1. zircon-type HfSiO₄, Si_Hf-Ti_Hf complex, minimum-energy configuration at every charge state: HSE06 (remark: the supercell may bias an open shell's anisotropy; not checked against measurements) defect level E(0/-1) − Ev, hydrostatic strain with ΔV/V₀ = +1.5% 3.514 eV, ε(0/-1) − E_VBM at +2% biaxial (001) strain 3.469 eV, (0/-1) charge transition level above the VBM at -1% strain under uniaxial stress along [100], most favorable defect orientation 3.645 eV, (0/-1) charge transition level above the VBM at +1% strain under uniaxial stress along [100], most favorable defect orientation 3.557 eV